unfunctionalized (10-10) face of ZnO in the wurtzite structure, surface Zn atom (bonded to 3 O, and to O of the adsorbate; 0.1 Å above the adsorbate-free surface's top heavy atom) beside reacted MoO2Cl2 (split into ClMoO2 (on O and Zn) and Cl (on Zn)), areal coverage of 0.75 per square nanometer; PBEsol ΔSCF on r²SCAN+rVV10 geometries (remark: its lab check passed, but had no case like this; other products may be lower); EB(Zn 2p3/2) − EB(substrate Zn 2p3/2): 0.40 eV